DFT results

formula, symmetry, case, theory, work function [eV]
ordered PdGe₀.₅Si₀.₅, P4mm, "(110) slab, film thickness 9.6 Å", r2SCAN+rVV10, 4.77
ZrPdSb₂, -, "(100) surface slab, ~8 Å thick, indexed on the ordered crystal's axes", HSE06 hybrid DFT, 4.41
CrV, Fd-3m, "(111) slab, film thickness 6.6 Å", MS-B86bl, 4.11
Al₃GaLa, I4mm, "(100) slab, film thickness 10.6 Å", r2SCAN meta-GGA, 3.77
Cu₂PdHf₂, P4/mbm, "(101) slab, film thickness 12.3 Å", HISS, 3.67
CoWP2, P63/mmc, "(11-20) surface, 4.9 Å film", N12, 4.54
Ga₂VZr₆, -, "(10-10) surface slab, ~13 Å thick, indexed on the ordered crystal's axes, outermost Ga replaced by Al", DFT (PBEsol), 3.71
Nb2WTiO8, Cmmm, "(100) surface, 3.4 Å film", DFT (PBEsol), 5.53
Ca3ZnAl3Ge2, P-62m, "(10-10) surface, 18.1 Å film", r2SCAN+SOC, 2.86
Pu, Fddd, "(001) surface, 10.5 Å film", HSE06 hybrid DFT, 3.14
Hf5Ru4Co, P4/mmm, "(101) surface, 9.4 Å film", r2SCAN meta-GGA, 3.59
Sc2Hf3N4, P-3m1, "(10-10) surface, 8.3 Å film", HSE06 hybrid DFT, 3.73